First-principles data

According to LAK, LiSrP [P63/mmc] has a formation energy per atom of -1.11 eV atom⁻¹.
According to r2SCAN+U+rVV10, Cs2 I6 Mn1 V1 [Fm-3m] has a formation energy per atom of -1.17 eV atom⁻¹.
According to HSE, tribarium tungstate [Fm-3m] has a formation energy per atom of -2.63 eV atom⁻¹.
According to r2SCAN+rVV10, Sr1 Te2 [I4/mcm] has a formation energy per atom of -1.35 eV atom⁻¹.
According to r²SCAN, Be2 P2 Ti1 [P63/mmc] has a formation energy per atom of -0.58 eV atom⁻¹.
According to GGA-PBEsol, Pm2O3 [C2/m] has a formation energy per atom of -3.42 eV atom⁻¹.
According to r²SCAN, O19 Ta6 Th2 [P63/m] (spin polarization neglected) has a formation energy per atom of -3.32 eV atom⁻¹.
According to GGA-PBE, lutetium arsenate [Cmcm] has a formation energy per atom of -2.25 eV atom⁻¹.
According to r²SCAN, rock-salt SnAs [Fm-3m] has a formation energy per atom of -0.06 eV atom⁻¹.
According to HSEsol, vacancy-ordered double perovskite rubidium hexachlorotellurate has a formation energy per atom of -1.36 eV atom⁻¹. Experiment gives it a formation enthalpy of -1237 kJ/mol, or -1.425 eV/atom (single crystal, 298 K).
According to GGA-PBE, RhSn4 [I4/mmm] has a formation energy per atom of -0.19 eV atom⁻¹.
According to r²SCAN, Ga1 Ir2 V1 [Fm-3m] has a formation energy per atom of -0.46 eV atom⁻¹.